Computed values

At the PBE0-D3(BJ) level, the gas-phase reaction VI2 → VI + I shows a V-I internuclear distance to the outgoing ligand in the undissociated reactant of 2.552 Å, an overall Wiberg-Mayer bond order between the leaving ligand and the rest of the complex of 0.87, a relaxed force constant of the bond that breaks of 153 N/m, a q_Bader(LG), reactant (LG = leaving group) of -0.59 e and a vertical electronic dissociation energy (unrelaxed fragments) of 344 kJ/mol.